Calculated properties

According to TASK, an As vacancy close to the interface between Al₂O₃ and the cation-terminated (001) surface of In₀.₅Ga₀.₅As (7.9 Å from interface 1 toward the In₀.₅Ga₀.₅As bulk, top cation-terminated (001) In₀.₅Ga₀.₅As/Al₂O₃ boundary, bonds to 2 Ga + 2 In) (remark: one site in one model; a metastable level in HSE06; not converged with the cell's size; the same calculation in HSE06 missed its lab check) has a transition level above valence band of In0.5Ga0.5As (0/-1) of 0.64 eV. At the DFT (r2SCAN) level, In-on-P substitution close to the interface of a pseudomorphic In₀.₅Ga₀.₅As layer on InP(001) (distance from interface 1 into InP = 5.2 Å, 4 bonds to In) (remark: one site in one model; one charge is only metastable; the same calculation in HSE06 missed its lab check) shows a transition level above valence band of In0.5Ga0.5As (+1/0) of -0.04 eV, a transition level above valence band of In0.5Ga0.5As (0/-1) of 0.27 eV and a transition level above valence band of In0.5Ga0.5As (-1/-2) of 0.69 eV.